{"formula": "KAgC2N2", "sg": "R-3m, #166", "xc": "r²SCAN", "electron band mass [mₑ]": 0.80}
{"formula": "Pb2Ti4O9F2", "sg": "C2/m, #12", "case": "biaxial ε_∥ = -2%, (010) plane", "xc": "optB88-vdW", "electron band mass [mₑ]": 1.71}
{"formula": "Li2GeF6 (lithium hexafluorogermanate)", "sg": "P321, #150", "xc": "SCAN", "electron band mass [mₑ]": 0.82}
{"formula": "Zn2SeTe", "sg": "Cm, #8", "xc": "PBEsol", "electron band mass [mₑ]": 0.09}
{"formula": "Li3PO4 (lithium phosphate)", "sg": "I-42m, #121", "xc": "AM05", "electron band mass [mₑ]": 0.63}
{"formula": "Rb2CaSe2O8", "sg": "R-3m, #166", "case": "biaxial ε_∥ = -0.75%, (0001) plane", "xc": "PBEsol", "electron band mass [mₑ]": 0.50}
{"formula": "C28H14O6", "sg": "P21/c", "case": "at 2 GPa", "xc": "r²SCAN+D3(BJ)", "electron band mass [mₑ]": 2.06}
{"formula": "Mg3Pb3Se5Te", "sg": "P3m1, #156", "xc": "PBEsol", "electron band mass [mₑ]": 0.62}
{"formula": "Hf2Zr2S7Se", "sg": "P3m1, #156", "case": "-1% strain applied along the [0001] axis", "xc": "mTASK", "electron band mass [mₑ]": 0.71}
{"formula": "LiFeC2O6", "sg": "R-3", "xc": "r²SCAN", "remark": "not the ground state; doubtful", "electron band mass [mₑ]": 4.44}
{"formula": "Zn3STe2", "sg": "P3m1, #156", "case": "+1% strain applied along the [1-100] axis", "xc": "r²SCAN", "electron band mass [mₑ]": 0.17}
{"formula": "PbBi2O6", "sg": "P-31m, #162", "xc": "HLE17", "electron band mass [mₑ]": 0.43}
{"formula": "BSc3N4", "sg": "Imm2, #44", "xc": "GAM", "electron band mass [mₑ]": 0.46}
{"formula": "SbAs5S3Se6", "sg": "Cm, #8", "case": "+1.5% strain applied along the [100] axis", "xc": "r²SCAN+D3(BJ)", "electron band mass [mₑ]": 0.18}
{"formula": "RuO4", "sg": "C2/c", "case": "-1% biaxial strain in the (100) plane", "xc": "r²SCAN+D3(BJ)", "electron band mass [mₑ]": 2.32}
{"formula": "Bi2Te3", "sg": "P-3m1", "case": "+2% biaxial strain in the (0001) plane, other dimensions held", "xc": "LDA", "electron band mass [mₑ]": 0.10, "expt.": "unstrained Bi2Te3 (tetradymite, R-3m): electron mass 0.58 m_e (density-of-states)"}